complex of one oxygen vacancy and 2 hydrogen atoms near the a-HfO2/a-InGaZn4O7 interface, 0.2 angstroms inside the HfO2 (amorphous) from interface 1 by HSE06 hybrid DFT (remark: one site in one model; the defect moves or rebonds away from this site; a lower structure may be missing; the passivant doesn't stay bonded at the defect; not checked against measurements) -> binding energy relative to 2 separated H interstitials 4.7 Å deep in amorphous HfO2 (positive for binding), with the Fermi level at the a-InGaZn4O7 VBM -1.83 eV, binding energy of 2 H atoms relative to separate interstitials 4.7 Å into amorphous HfO2 (positive if bound), Fermi level in the middle of the amorphous InGaZn4O7 band gap -1.83 eV, interstitial-H binding energy (positive if bound) relative to 2 separate H_i 4.7 Å into amorphous HfO2, Fermi energy at the a-InGaZn4O7 CBM -1.83 eV